Simulation summary

| Compound | Case | Theory | Remark | Transition-state energy relative to that on the clean surface, both referenced to the gas phase [eV] |
|---|---|---|---|---|
| reaction Rh(EtCp)(cod)* → Rh(cod)* + (EtCp)* on Rh(111) precovered with 5.7 NH per nm² | 1.57 nm² cell, cod: 1,5-cyclooctadiene | rev-vdW-DF2 | this method missed its lab check on clean surfaces' barriers; the clean surface's value is doubtful; the saddle is mainly another motion than the bond's breaking; it binds differently on the clean surface | 1.15 |
| the reaction MoO2(acac)2* → MoO2(CH3C(O)CHC(CH2)O)(acac)* + H* on Mo(321) precovered with 5.4 CH3 per nm² | 1.67 nm² cell, acac: acetylacetonate | r2SCAN+rVV10//rev-vdW-DF2 | the same calculation in rev-vdW-DF2 missed its lab check on clean surfaces' barriers; a stray imaginary mode, so a lower structure may lie near; the layer rearranges into a higher form than its reference, and a lower one may exist; the search may have missed a lower arrangement of the layer; the clean surface was searched harder than the layer; it binds differently on the clean surface | 2.69 |